Computed values

Within HSE06 ΔSCF on r2SCAN+rVV10 geometries, an O atom (in C3NiO3; bonded to C; one of 3 alike) of the adsorbed product of the step Ni(CO)4 → Ni(CO)3* + CO on hydroxylated monoclinic HfO2(-111), with 2.3 terminal OH and 2.3 bridging OH per nm² (coverage 0.76 per nm²) (remark: not checked against measurements; the product may have lower forms; less sure, as electrons probably drifted into a level that the hole pulls down) is found to have an O 1s BE shift (reference: O attached to C in Ni(CO)4 vapor) of -1.52 eV. Within r2SCAN ΔSCF on HSE06 geometries, an O atom (bonded to 1 H at 0.97 Å and 2 In at 2.15 to 2.22 Å; bonded to the added H; 6.9 Å into the amorphous InGaZnO4 from the interface) at W on Ga's site with added H (charge +4; 6.7 Å into the amorphous InGaZnO4 from the interface) in a stack of a-Al2O3 on a-InGaZnO4 (remark: atoms' shifts narrowly missed their lab check; one small model of the interface; includes a wider rearrangement of the stack) is found to have a ΔBE(O 1s) vs. the interior mean of defect-free amorphous InGaZnO4 of 2.07 eV. Within HSE06 ΔSCF on r2SCAN geometries, an O atom (neighbours Zn at 1.93 Å (which has 4 O), Zn at 1.98 Å (4 O), Zn at 2.03 Å (4 O), In at 2.25 Å (5 O)) in a-InZnO (In:Zn = 1:3) (no defects, quench #7) (remark: not checked against measurements; a learned potential made the glass) is found to have an O 1s core-level binding energy shift relative to the O average in the defect-free film of 0.45 eV. An O atom (of a hydroxyl; neighbours Zn at 1.98 Å (which has 4 O), Zn at 2.07 Å (4 O), Zn at 2.08 Å (4 O); H at 1.003 Å; 1.0 Å from the defect) at interstitial H (charge -1; as a hydroxyl; nearest metals Zn at 2.2 Å, Zn at 2.4 Å, Zn at 2.5 Å, Zn at 2.5 Å and Zn at 2.6 Å) in a-InZnO (In:Zn = 1:2) was studied in LAK ΔSCF on r2SCAN geometries (remark: a learned potential made the glass; it may ionize in a larger cell; metals trap two of the electrons, and in HSE06 such forms are almost never as stable as charge +1; includes a lasting rearrangement of the glass; without the cell's charged background, about 0.2 eV higher per unit of positive charge), where its O 1s core-level binding energy shift relative to the O average in the defect-free film equals 1.66 eV. An O atom (bonded to 2 Si at 1.62 to 1.66 Å with an angle of 136°; 3.6 Å from the defect's centre; 0.5 Å into the amorphous SiO2 from the interface) at a Si dangling bond (backed by three Si, a centre of the Pb family) (charge 0; spin moment 1 μB; 1.1 Å into the Si from the interface) in a stack of (111)Si/SiO2 structure was studied in HSE06 ΔSCF (remark: atoms' shifts narrowly missed their lab check; one small model of the interface; the mean of any spin-split line), where its ΔBE (O 1s, same atom, with defect minus without) equals -0.02 eV. An O atom (bonded to 1 Si at 1.61 Å and 1 Hf at 2.02 Å with an angle of 149°; 3.3 Å from the defect's centre; 0.2 Å into the amorphous SiO2 from the interface) at interstitial O (charge 0; 0.3 Å into the amorphous HfO2 from the interface) in a stack of a-HfO2 on a-SiO2 was studied in r2SCAN ΔSCF on HSE06 geometries (remark: atoms' shifts narrowly missed their lab check; one small model of the interface; a lower structure may be missing; includes this model's interface dipole), where its ΔBE(O 1s) vs. the interior mean of defect-free amorphous HfO2 equals 0.31 eV.